DFT results

Formula	Case	Method	Remark	Result
a-Al2O3-coated a-InGa3Zn2O8	O atom (bonded to 3 Al at 1.80 to 1.89 Å; 4.8 Å into the amorphous Al2O3 from the interface) in a stack	HSE06	one small model of the interface	intrinsic-atomic-orbital (IAO) charge of O (ground state) -0.88 e
amorphous InGaZnO4 quenched at 270 K/ps	Ga atom (with a share of the trapped electrons; neighbours O at 1.82, 1.90 and 1.93 Å; nearest metal In at 2.72 Å; 1.63 Å from the defect) at an O vacancy (charge 0; the missing O was bonded to 2 In and 1 Ga; nearest metals Ga at 1.6 Å, In at 1.7 Å, In at 2.5 Å, In at 3.5 Å and In at 3.5 Å)	r2SCAN	not checked against measurements; a learned potential made the glass; with the core hole its sign may differ	initial-state Ga 1s binding-energy shift (relative to its element's mean in the defect-free film) 0.12 eV; initial-state Ga 1s binding-energy shift (relative to the same atom without the defect) 0.25 eV
α-cristobalite SiO2 (101) with silanol number αOH = 4.9 nm⁻² (single silanols)	C atom (in C4H12NOSi; bonded to 2 H, N and C; one of 2 alike) of the adsorbed product of the step O-SiH2(NEt2)* + N2O → O-SiH(NEt2)(OH)* + N2 (earlier: SiH2(NEt2)2 binds at O-H and loses NEt2 as HNEt2), coverage 0.61 per nm²	PBEsol ΔSCF on r2SCAN+rVV10 geometries	not checked against measurements; the product may have lower forms	core-level C 1s binding-energy shift (relative to C bonded to 2 H, N and C in gaseous SiH2(NEt2)2) -0.23 eV
amorphous InGaO_x (In/Ga = 2/1)	O atom (bonded to 2 In and 1 Ga; 3.71 Å from the defect) at interstitial H (charge +1; as a hydroxyl; nearest metals Ga at 2.4 Å, In at 2.7 Å, Ga at 2.8 Å, Ga at 3.0 Å and In at 3.2 Å)	HSE06 on r2SCAN geometries	such values missed their lab check; a learned potential made the glass	quadrupole coupling C_Q of ¹⁷O 5.37 MHz
free pair of neutral oxygen and sulfur atoms	lowest electronic state found	scalar-relativistic r2SCAN	-	energy of the next electron configuration found above the lowest (0.1 Å apart) 0.41 eV; energy of the next electron configuration found above the lowest (0.125 Å apart) 0.33 eV; energy of the next electron configuration found above the lowest (0.6 Å apart) 0.99 eV
a-SiO2 on a-InGaZnO4 (model 2)	mean line of the regular Si atoms inside the amorphous SiO2 in a stack	HSE06 ΔSCF	one small model of the interface	core-level Si 2p binding energy (from the valence band maximum of amorphous InGaZnO4, calibrated to one measured line) 100.71 eV
wz-Ga0.75Sc0.25N with a cation-site In concentration of 12.5%	stress-free, one quasi-random Ga30Sc12In6N48 cell	PBEsol	not checked against measurements	static permittivity perpendicular to c (at fixed strain) 11.27; static permittivity along c (at fixed strain) 13.53
the gas-phase reaction InMeF2 → InF2 + Me	-	a collision-limit estimate on r2SCAN-D4//PBE0-D3(BJ)	not checked against measurements	log10 of an upper bound on the high-pressure rate constant in s⁻¹ (200 °C) -8.4; log10 of an upper bound on the high-pressure rate constant in s⁻¹ (300 °C) -3.7; log10 of an upper bound on the high-pressure rate constant in s⁻¹ (400 °C) -0.5
ferroelectric o-phase (Pca21) Hf0.5Zr0.5O2 (001) layer between two grounded Ta-terminated TaN (111) contacts	8 cation planes thick, ordered alloy, rock-salt TaN strained to fit the film, abrupt single-domain model, polarization counted from cubic fluorite, polarized from bottom to top, with one O moved from the film's outermost layer into the electrode at the top interface, one per 79 Å², neutral cell	r2SCAN+rVV10	not checked against measurements; an electrode reconstructed; the vacancy moved or changed its form; the defect is spread over several sites; an unfinished lab check has two electrodes in the wrong order	energy to move that O into the electrode 1.29 eV
CaTiO3 in its perovskite form	(111) film at 0% biaxial strain, space group Pmn21, pseudocubic axes a ≤ b ≤ c, single domain at 0 K and fixed strain	PBEsol	the same calculation in r2SCAN+rVV10 missed its lab check; functionals disagree over twofold along one direction; functionals disagree on whether it's polar; the cell is polar, so this may be a frozen ferroelectric's response; r2SCAN+rVV10 overestimates undoped CaTiO3's permittivity	lowest principal static permittivity 256; middle principal static permittivity 303; highest principal static permittivity 310
interstitial O at the metastable form of the coincidence interface of tetragonal MoSi2(110) with O-terminated α-quartz SiO2(0001)	one solute atom per 1.59 nm², matched at 9:7 surface cells, rotated by 19°, SiO2 strained by 4.4% and 4%	PBEsol	not checked against measurements; an idealized interface, with no sites tried inside the SiO2; the partner has distorted; the clean interface may be only metastable	segregation energy from an interstitial site in bulk MoSi2 (negative if bound) (most stable site) -4.97 eV
free pair of neutral cesium and lead atoms	lowest electronic state found, head-on collision, by centre-of-mass energy	scalar-relativistic r2SCAN	not checked against measurements; lacks spin-orbit coupling, which matters here	distance of closest approach (at 1 eV) 2.532 Å; distance of closest approach (at 3 eV) 2.316 Å; distance of closest approach (at 10 eV) 2.002 Å; distance of closest approach (at 30 eV) 1.686 Å; distance of closest approach (at 100 eV) 1.343 Å